First-principles data

At the PBEsol level, rutile-phase TiO2 containing 1 In and 1 Ta in place of Ti atoms per 16 formula units (lowest-energy config. found, stress = 0, SG Cm, ideal rutile axes, a ≤ b) (remark: not checked against measurements; the rutile cell can't hold a distortion that may lower it; functionals disagree on how polar it is; undoped rutile TiO2 comes out much too soft; includes local shifts around the defects) shows a polar displacement parallel to a averaged over titanium sites of 0.009 Å, a mean Ti polar displacement ⟨ub⟩ of 0.009 Å and a polar displacement parallel to c averaged over titanium sites of 0.056 Å. According to r²SCAN+rVV10//rev-vdW-DF2, *SiCl2I → *SiCl2 + *I on the Si/Ti-terminated Ti5Si3(0001) facet (remark: not checked against measurements; run without spin, with rev-vdW-DF2's change with spin added; the program warned about an electronic state) has a ΔrE for separately adsorbed species of -1.51 eV. According to harmonic transition-state theory on RPBE//rev-vdW-DF2, CH3C(CH2)(CH3)N* → CH3C(CH2)CH3* + N* on Si-terminated Mo3Si(110) with 14.8 Si/nm² preadsorbed (supercell area of 1.35 nm²) (remark: the surface itself rearranges; the layer rearranges into a higher form than its reference, and a lower one may exist; an adsorbed state may be short-lived; the layer rearranges into a lower form than its reference; the layer has a lower arrangement that the search missed; the barrier may be too low, as DFT didn't follow the whole path) has a log10 of the site-normalized backward rate constant in s⁻¹ at unit coverages, 300 °C of 6.2. At the RPBE on rescaled r²SCAN geometries level, a freestanding (100) thin film (t = 1.28 nm) of orthorhombic nickel monosilicide [Pnma, No. 62] (20 atomic planes, both sides ending in Si 0.87 Å above the adjacent Ni plane as cut, ordered N overlayer adsorbed on the upper side at 5.4 atoms nm⁻², current in the [001] direction at 300 K) (remark: not checked against measurements; partly reconstructed from the ideal cut; functionals differ widely on its moments) shows a ballistic conductance per unit width of 5.03 G₀/nm, a ballistic conductance per unit area of 0.300 ×10¹⁵ S/m², a ballistic G/A as a fraction of the bulk value of 0.612, a conductivity relative to bulk at the same constant relaxation time of 0.277 and a fraction of the adsorbate-free film's ballistic conductance along the same lattice direction of 0.820. At the PBEsol level, the band of the antisymmetric Hf-Cl stretch of Cl bonded to Hf (mixed with the antisymmetric In-O stretch of OH bonded to three In; the lower in wavenumber of 2 such; one mode per cell) at the reacting site after the step O-H* + HfCl4 → O-HfCl3* + HCl on (111)-oriented bixbyite In2O3 with a hydroxylated surface (bridging OH: 3.4 nm⁻²) (1.8 nm² surface cell) (remark: the product may have lower forms) shows a mean bond distance of the stretching bonds of 2.429 Å. According to r²SCAN molecular dynamics, one impact of a neutral 25 eV H atom on free-standing single-layer hexagonal BN (normally incident, impact parameters 0.71 Å (B, at the top) and 0.73 Å (N, at the top), 0 K, depth zero at the highest host atom, positive inward, negative outward) (remark: one trajectory, not a mean) has an E_kin of the slab at 0.1 fs of 0.00 eV, an E_kin of the slab at 1 fs of 0.00 eV, an E_kin of the slab at 2 fs of 0.00 eV, an E_kin of the slab at 2.9 fs of 0.01 eV, an E_kin of the slab at 3.8 fs of 0.18 eV and an E_kin of the slab at 3.9 fs of 0.32 eV. At the rev-vdW-DF2 level, the AlH3* + CuI* → AlH3I* + Cu* reaction on η2-phase CuAl(001) (Al/Cu-terminated, b < c < a) (remark: this method missed its lab check) shows an energy barrier measured from the isolated adsorbed reactants of 0.73 eV. At the PBEsol level, the antipolar Pbca phase of ZrO2 with Sr and Mo substituted on 3.12% and 3.12% of the cation sites, respectively (zero external stress, random alloy modelled by one Zr30SrMoO64 SQS) (remark: not checked against measurements) shows a smallest pseudocubic lattice constant of 5.033 Å, a middle pseudocubic lattice parameter of 5.085 Å and a longest pseudocubic lattice parameter of 5.254 Å. At the optB88-vdW//rev-vdW-DF2 level, the elementary step Mo(N(CH3)2)3(NH3)* → Mo(N(CH3)2)3(NH2)* + H* on the Mo/N-terminated β-Mo2N(001) surface (remark: this method puts whole depositions too far uphill) shows a ΔrE for separately adsorbed species of -0.95 eV. According to DD-r²SCAN, N on O's site in HfO2 [Pca21] (on the O site with 4 Hf neighbours at a mean 2.18 Å, net spin 0 μB at charge +7 and 1 μB at charge +6) (remark: it has rearranged away from the named sites; a lower electronic state was found; one charge is never the lowest (negative U); an unsure charge correction; the carrier changes its orbital on the way; one vibration describes it poorly; a lower structure may be missing; such barriers missed their lab check, and real ones can be far lower) has an activation barrier for capture of an electron at charge +7, Marcus model of 0.26 eV, a classical barrier for hole capture at charge state +6 (configuration-coordinate diagram) of 0.34 eV and a Marcus barrier for valence-band hole capture by the +6 charge state of 0.24 eV. According to HSE06//r²SCAN+rVV10, the reaction 1/2 F2(g) → F(surface) on initially bare 4H-SiC(11-20), after adsorbing 11.2 F per nm² (1.07 nm² cell) (remark: r2SCAN+rVV10 missed its lab check on metals; a rebuilt layer, which a real surface needn't reach) has an avg. reaction energy, zero to current coverage of -4.44 eV and an average ΔE of reaction over the coverage range from 7.5 per nm² to the present coverage of -4.33 eV. At the r2SCAN level, a Zn atom (with a share of the trapped electrons; neighbours O at 1.92, 1.97 and 1.97 Å; nearest metal In at 2.80 Å; 4.25 Å from the defect) at interstitial H (charge -1; as a hydroxyl; nearest metals Zn at 2.5 Å, In at 2.7 Å, Zn at 2.7 Å, Zn at 2.8 Å and In at 3.1 Å) in a-InGaZnO (In:Ga:Zn = 2:1:3) (remark: such values missed their lab check; a learned potential made the glass; metals trap two of the electrons, and in HSE06 such forms are almost never as stable as charge +1; includes a lasting rearrangement of the glass) shows a ⁶⁷Zn quadrupolar coupling constant C_Q of 27.9 MHz and an EFG asymmetry parameter η of 0.39. According to binary-encounter-Bethe (BEB) theory on G0W0 levels//ωB97X-D3(BJ), gaseous OEt (name: ethoxyl radical) (remark: not checked against measurements; a structure keeps a stray imaginary mode) has a total EI cross section (12 eV) of 0.0738 Å², a total EI cross section (15 eV) of 0.504 Å², a total EI cross section (20 eV) of 1.97 Å², a total EI cross section (30 eV) of 4.39 Å², a total EI cross section (50 eV) of 6.59 Å² and a total EI cross section (70 eV) of 7.20 Å². At the DD-r²SCAN level, N on O's site next to a vacancy of O in α-Al2O3 [R-3c] (net spin 1 μB at charge +2 and 0 μB at charge +1, in a metastable form at charge +1) shows an offset ΔQ of the potential energy curve minima for charge states +2 and +1 of 1.71 amu^½ Å and a max. atomic displacement, +2/+1 of 0.16 Å. According to RPBE//rev-vdW-DF2, the reaction Pt(CH3)2(CO)2* + H* → Pt(CH3)(CO)2* + CH4* on Pt(111) has an energy barrier measured from the isolated adsorbed reactants of 0.86 eV. At the r2SCAN level, an O atom (bonded to 3 Ga; 2.76 Å from the defect) at an O vacancy holding one H (charge -1; as H on metal; the missing O was bonded to 3 Ga; nearest metals Ga at 1.9 Å, Ga at 2.1 Å, Ga at 2.4 Å, Ga at 2.7 Å and Ga at 3.4 Å) in amorphous In-Ga-O with In:Ga = 1:2 (remark: such values missed their lab check; a learned potential made the glass; it may ionize in a larger cell; metals trap two of the electrons, and in HSE06 such forms are almost never as stable as charge +1) shows a ¹⁷O quadrupole coupling constant (C_Q) of 4.77 MHz and an EFG asymmetry parameter η of 0.24. According to PBEsol, the band of the O-C stretch of CH2 bonded to C and O (mixed with the C-C stretch of CH3 bonded to C; one mode per cell) at the reacting site after the step O-H* + SiMe3(OEt) → O-SiMe2(OEt)* + CH4 on OH-terminated α-cristobalite SiO2(101) with 4.9 single Si-OH groups per nm² (1.6 nm² surface cell) (remark: not checked against measurements; the product may have lower forms) has an integrated IR absorption intensity per cell, polarised along the surface normal of 68 km/mol. At the PBEsol + harmonic transition-state theory on rescaled r²SCAN geometries and vibrations level, O migration by the interstitial mechanism in TaN [P-62m] (on the way O takes a site of N and pushes that atom out, in the fastest direction, within the (001) plane) (remark: not checked against measurements; a lower path may have been missed) shows a base-10 logarithm of the diffusivity D (m²/s) at 100 °C of -69.3, a base-10 logarithm of the diffusivity D (m²/s) at 400 °C of -40.6, a base-10 logarithm of the diffusivity D (m²/s) at 800 °C of -27.4, a diffusion Ea (local Arrhenius slope, 400 °C) of 4.77 eV and a log10 of the diffusion pre-exponential factor D0 (m²/s) at 400 °C of -5.0. According to LAK on r²SCAN geometries, an In atom (neighbours O at 2.06, 2.10, 2.11, 2.17 and 2.19 Å; nearest metal Zn at 3.17 Å; 2.39 Å from the defect) at an O vacancy (charge +2; the missing O was bonded to 2 In and 1 Zn; nearest metals In at 2.4 Å, Zn at 2.6 Å, In at 2.8 Å, In at 3.0 Å and In at 3.1 Å) in amorphous In-Zn-O with In:Zn = 2:1 (remark: such values missed their lab check, which had only other elements; a learned potential made the glass; the sign means little, as η is near 1) has a ¹¹⁵In nuclear quadrupole coupling constant (C_Q) of -244 MHz and an EFG asymmetry parameter η of 0.92. According to r²SCAN with HSE06 band edges, a Cd atom occupying a Ge lattice site (Cd(Ge)) in zinc blende GeSi (remark: a charge may not be stable; unreliable, as a larger cell changes the relaxation energy greatly) has a reorganization energy for electron capture by the q = 0 defect of 0.15 eV. At the ωB97M-V//r²SCAN+rVV10 level, the reaction Ga* + 3 F* + 2 CF3COOH(g) → Ga vacancy + GaF(CF3COO)2(g) + 2 HF(g) at a top Ga atom (originally bonded to 5 F) on (01-12) GaF3 at the fivefold site (2.01 nm² supercell) (remark: r2SCAN+rVV10 missed its lab check on which materials etch) shows a net reaction energy per atom removed of 4.17 eV. At the r2SCAN level, hexagonal titanium diboride [P6/mmm, No. 191] (AlB2-type, uniaxial tension along [2-1-10], other stress components relaxed) shows a strain perpendicular to both the pulling direction and [0001] at 15% axial extension of -0.6 % and a strain perpendicular to both the pulling direction and [0001] at 17.5% axial extension of -0.8 %. According to optB88-vdW//rev-vdW-DF2, C2H2 surface species on a NiAl(100) slab with aluminum termination (remark: the same calculation in rev-vdW-DF2 missed its lab check) has an Ead (negative = bound) of -3.15 eV and a reaction energy of formation from gaseous CH4 and gaseous H2 of 1.28 eV. At the harmonic transition-state theory on optB88-vdW//rev-vdW-DF2 level, the bond-breaking step MoO2F2* → MoO2F* + F* on boron-precovered molybdenum (110), 23.2 B nm⁻² (supercell area of 1.12 nm²) (remark: the same calculation in rev-vdW-DF2 missed its lab check on clean surfaces' barriers; the barrier may be far too high, as the path may not begin at the reactant's lowest pose; the barrier may be far too high, as the top wasn't joined to the reactant; no saddle, as the path falls straight to the products; may be too fast, as any rise to the separated fragments isn't counted) shows a log10 γ at 300 °C, γ = reaction probability per gas-surface collision of 0.0. According to r²SCAN+rVV10, the etch step (*Si)3Si(CH3) + HCl(g) → (*Si)2SiCl(CH3) + *SiH (HCl breaking the Si-Si back bond) on Si(111) with a single hydrogen atom chemisorbed on each first-layer silicon atom (cell area 1.15 nm²) has a length of the newly formed Si–Cl bond in the product of 2.10 Å and a length of the newly formed Si–H bond in the product of 1.49 Å. At the binary-encounter-Bethe (BEB) theory on G0W0 levels//ωB97X-D3(BJ) level, gaseous MoF2(NH2) (name: amidodifluoromolybdenum) (remark: not checked against measurements) shows an electron-impact ionization rate constant (Maxwellian EEDF, Te = 2 eV) of 2.8e-16 m³/s, an electron-impact ionization rate constant (Maxwellian EEDF, Te = 3 eV) of 2.1e-15 m³/s, an electron-impact ionization rate constant (Maxwellian EEDF, Te = 5 eV) of 1.3e-14 m³/s and an electron-impact ionization rate constant (Maxwellian EEDF, Te = 10 eV) of 6.6e-14 m³/s. At the r2SCAN level, a Ga atom (neighbours O at 1.83, 1.92 and 1.96 Å; H at 1.51 Å; nearest metal Ga at 2.85 Å; 1.51 Å from the defect) at interstitial H (charge -1; as H on metal; nearest metals Ga at 1.5 Å, Ga at 2.4 Å, Ga at 3.1 Å, Ga at 3.2 Å and Ga at 3.3 Å) in amorphous Ga2O3 (a-Ga2O3) (remark: such values missed their lab check; a learned potential made the glass; usually not the lowest form at this charge; the sign means little, as η is near 1) shows a nuclear quadrupole coupling constant C_Q of ⁷¹Ga of -38.7 MHz and an EFG asymmetry parameter η of 0.98. According to RPBE//rev-vdW-DF2, the reaction H2O* → OH* + H* on Ir(111) precovered with 7.8 Cl per nm² (1.03 nm² cell) (remark: not checked against measurements; the layer rearranges into a higher form than its reference, and a lower one may exist; the search may have missed a lower arrangement of the layer) has a ΔrE for separately adsorbed species of 1.21 eV. At the r2SCAN level, an H atom (neighbours Zn at 1.82 Å (which has 3 O), In at 1.96 Å (4 O), Zn at 2.00 Å (3 O); nearest O at 2.63 and 2.84 Å) at interstitial H (charge -1; as H on metal; nearest metals Zn at 1.8 Å, In at 2.0 Å, Zn at 2.0 Å, Ga at 3.1 Å and Zn at 3.6 Å) in a-InGaZnO (In:Ga:Zn = 1:3:2) (remark: such values missed their lab check, which had only other elements; a learned potential made the glass; usually not the lowest form at this charge; includes a lasting rearrangement of the glass; the sign means little, as η is near 1) shows a NQCC C_Q for ²H of 0.036 MHz and an EFG asymmetry parameter η of 0.92. At the PBE0-D3(BJ) on r²SCAN+rVV10 geometries level, the reaction P=O + HCl → P(Cl)-OH of one molecule with one P=O bond in borophosphosilicate glass (Si28B6P4O75, B:P:Si = 3:2:14) (for one 1.45 Å bond taken as typical, with the attacked P fourfold coordinated by O at 1.45, 1.56, 1.56 and 1.58 Å and the doubly bonded O 1-fold coordinated by P) (remark: barely checked against measurements; the glass is a bond-switching model; probably about 0.2 eV too low, to judge by coupled cluster on molecules) shows an ETS − E(lowest state of the molecule beside the bond) of 1.21 eV. According to PBEsol ΔSCF on r²SCAN+rVV10 geometries, an F atom (bonded to Zn of the surface; accepting 2 H bonds from O) of reacted NF3 (split into NO (with O from the slab, on O) and 3 × F (on Zn)) on hydroxylated wurtzite ZnO(0001), with 5.6 bridging OH per nm² (coverage 0.92 per nm²) (remark: its lab check passed, but had no case like this; the slab has an unscreened polarization field; the slab's own field lowers the top's lines by roughly 0.2 eV against the substrate's; other products may be lower) has a F 1s binding energy (referenced to the vacuum level of the adsorbate-free surface, calibrated to one measured line) of 687.70 eV. According to LAK on r²SCAN geometries, an O atom (bonded to 3 Ga; 3.04 Å from the defect) at interstitial H (charge -1; as H on metal; nearest metals Ga at 1.6 Å, Ga at 2.6 Å, Ga at 2.7 Å, Ga at 2.8 Å and Zn at 2.9 Å) in amorphous Ga-Zn-O with Ga:Zn = 5:1 (remark: such values missed their lab check; a learned potential made the glass; usually not the lowest form at this charge) has a ¹⁷O quadrupole coupling constant (C_Q) of 5.74 MHz.